Simulation summary

rhombohedral O8PPb3Ta [R3m] by DFT (LDA) (remark: doubtful) → hole mass (harmonic mean over directions) 2.701 m_e
orthorhombic ordered Cd0.8Hg0.2Te [Imm2], +1.5% uniaxial strain along [100] by DFT-PBEsol (remark: doubtful: the gap is so narrow that the bands may be inverted) → hole mass (harmonic mean over directions) 0.096 m_e